First-principles data

ordered Sn₀.₁Si₀.₄Ge₀.₅ in Imm2, [100], [001] shear strain component = +6.75% by MACE-MPA-0 (machine-learned potential) => total energy per atom referenced to zero strain 14.80 meV/atom, σ_shear 3.035 GPa